Computed values

According to PBEsol, a (100) surface slab of Al₆Ni₃PtCo₂ (about 12 Å thick ({102} on the underlying tetragonal axes), with Ir for the outermost Co) has a net magnetization of 0.0 Bohr magnetons per atom.
According to LDA, a neutral vanadium-on-Sb antisite (next to 10 Ti) in VTi₁₀Sb₅ (No. 5) (32-atom cell, from the pure elements) (remark: doubtful: it includes the strain energy of another functional's geometry) has a defect formation energy of 2.5 eV.
According to PBEsol, a Pt-on-Ni substitution (Pt_Ni) (next to 4 Ni and 8 Zn) in Zn₃Ni₄Fe (No. 123) (6.25% Pt) has a cell parameter a of 2.615 Å, a c of 13.44 Å, an average of the 12 shortest interatomic distances from the doping site of 2.584 Å and a relative variation of the volume per atom of 1.683 %.
At the r2SCAN level, a Ru-on-Ga substitution (Ru_Ga) in GaP (1 in 27) (remark: doubtful: the moment doesn't fit the electron count, so bands are partly filled on this k-mesh) shows a total magnetic moment per cell of 0.750 Bohr magnetons and a largest atomic spin magnetic moment of 0.363 Bohr magnetons.
According to PBEsol+D3(BJ)-ATM, Au₂LaGe₂ (No. 69) has an average DOS within approximately ±0.4 eV of the Fermi level of 0.275 states/eV per atom.
According to WC, a neutral F vacancy defect (Vac_F) in CaH₂F₄ (No. 70) (28-atom cell, from the pure elements) has a defect formation energy of 6.7 eV.
According to TM, ZnHg₂Te₃ (No. 119) (remark: doubtful: it includes the strain energy of another functional's geometry) has an enthalpy of formation of -0.1 eV/atom.
At the r2SCAN level, CuY₃O₆ (No. 2) shows a volume per atom of 13 Å^3/atom.
At the r2SCAN level, Ag₂NiPd₃V₆ (No. 12) shows an average DOS within approximately ±0.4 eV of the Fermi level of 0.962 states/eV per atom, a GH of 70.72 GPa, a Hill Young's modulus EH of 188.1 GPa, an energy of mixing ΔE_mix (reference states: V₂PdAg and V₂PdNi, both in space group P4/mmm) of 7.802 meV/atom, a Poisson's ratio from the Hill-averaged bulk and shear moduli of 0.330 and a polycrystalline longitudinal sound velocity of 5.580 km s⁻¹.
According to optB88-vdW, SnAuCa₄N₂ (No. 38) (remark: doubtful: it includes the strain energy of another functional's geometry) has an enthalpy of formation of -0.9 eV/atom.
At the r2SCAN level, a P-on-As substitution (P_As) in MgBaAsF (No. 129) (1 in 8) shows a cell parameter a of 4.388 Å, a c of 9.596 Å, an average of the 4 shortest interatomic distances from the doping site of 2.608 Å and a relative variation of the volume per atom of -0.507 %.
At the PBEsol level, InGaS2Se (Cm) shows a volume per atom of 24 Å^3/atom.
According to PBEsol, an O-on-N substitution (O_N) in AlGa₃N₃P (No. 160) (1 in 12) (remark: doubtful: the cell isn't fully relaxed) has a substitution energy of -2.3 eV.
According to PBEsol, a neutral Cd-on-Tl antisite (Cd_Tl) in CdTlSb (No. 62) (24-atom cell) has an average DOS within approximately ±0.4 eV of the Fermi level of 0.215 states/eV per atom.
According to r2SCAN, Pd₁₀SeS (No. 2) has an average DOS within approximately ±0.4 eV of the Fermi level of 0.762 states/eV per atom, a GH of 35.27 GPa, a Hill Young's modulus EH of 98.36 GPa, a Poisson's ratio from the Hill-averaged bulk and shear moduli of 0.395, a polycrystalline longitudinal sound velocity of 4.340 km s⁻¹ and a polycrystalline transverse sound velocity of 1.812 km s⁻¹.
According to r²SCAN+rVV10, a Ge-on-S substitution (Ge_S) (site 3 of 3) in PdTa₂S₆ (No. 12) (1 in 18) has an average DOS within approximately ±0.4 eV of the Fermi level of 0.220 states/eV per atom.